Computed values

r2SCAN run on amorphous GeSe4 (remark: a learned potential made the glass) finished: zero-frequency dielectric constant = 7.44
r2SCAN run on amorphous Hf76Al24 oxide (remark: a learned potential made the glass) finished: zero-frequency dielectric constant = 15.8
r2SCAN run on amorphous Ti28.8Ba6.8O64.4 (remark: a learned potential made the glass) finished: zero-frequency dielectric constant = 23.7
r2SCAN run on amorphous IZO (Zn:In = 62:38) (remark: a learned potential made the glass) finished: zero-frequency dielectric constant = 12.6
r2SCAN run on amorphous Hf16.4Nb14.5O69.1 (remark: a learned potential made the glass) finished: zero-frequency dielectric constant = 19.8
r2SCAN run on amorphous germanium-antimony-selenium-sulfur (10 at.% Ge, 28 at.% Sb, 57 at.% Se and 5 at.% S) (remark: a learned potential made the glass) finished: zero-frequency dielectric constant = 18.0
r2SCAN run on amorphous Si20.4Y14.9Ca3.9O48.7N12.2 (remark: a learned potential made the glass) finished: zero-frequency dielectric constant = 10.8
r2SCAN run on amorphous Si22.1Y7.8Al5.7O64.4 (remark: a learned potential made the glass) finished: zero-frequency dielectric constant = 7.25
r2SCAN run on amorphous Si oxynitride with 49% N (remark: a learned potential made the glass) finished: zero-frequency dielectric constant = 6.10
r2SCAN run on amorphous Si30.4B9.6O30N30 (remark: a learned potential made the glass) finished: zero-frequency dielectric constant = 5.86
r2SCAN run on amorphous B68Na17P15 oxide (remark: a learned potential made the glass) finished: zero-frequency dielectric constant = 4.82
r2SCAN run on amorphous Si20.5La12.8Sr3.3O63.4 (remark: a learned potential made the glass) finished: zero-frequency dielectric constant = 11.5
r2SCAN run on amorphous Ta15.4Ti15.4O69.2 (remark: a learned potential made the glass) finished: zero-frequency dielectric constant = 24.9
r2SCAN run on amorphous Zn22.6Si8W7.7O61.7 (remark: a learned potential made the glass) finished: zero-frequency dielectric constant = 10.6
r2SCAN run on amorphous Si19.9Ca11.6B8.4O52.3N7.8 (remark: a learned potential made the glass) finished: zero-frequency dielectric constant = 7.18
r2SCAN run on amorphous Si0.4C0.3N0.3:H (50 at.% H, density 2.210 g/cm³) (remark: a learned potential made the glass) finished: zero-frequency dielectric constant = 6.53